A neutral Al vacancy in GdPd2Al3 [P6/mmm] was studied in r²SCAN, where its total magnetic moment change ΔM upon vacancy formation equals 0.00 μB.
A neutral O vacancy in GaOsO4 [I41md] was studied in r²SCAN, where its total magnetic moment change ΔM upon vacancy formation equals 0.25 μB.